CaYNi2Al4 in Amm2 by r2SCAN -> volume-specific absorption cross-section σ_abs/V of a small sphere in H₂O (400–700 nm) 18 μm²/μm³, volume-specific absorption cross-section σ_abs/V of a small sphere in H₂O (700–1350 nm) 7.0 μm²/μm³
SrHfF6 in Fm-3m by r2SCAN shifted to the HSE06 gap -> E_onset (direct absorption, α = 10/μm) 10.23 eV, linear absorption coefficient (direct transitions, 589 nm) 0.00 per μm, theoretical maximum power conversion efficiency of a 0.5 μm thick solar cell from direct absorption 0.0 %
Cr2AlMnSe6 in R3 by r2SCAN -> NN Al–Se separation 2.51 Å, NN Cr–Se separation 2.52 Å, NN Mn–Se separation 2.56 Å
TaMnRuSi in F-43m by r2SCAN -> imaginary part of the interband dielectric function at 3 eV 21, imaginary part of the interband dielectric function at 5 eV 16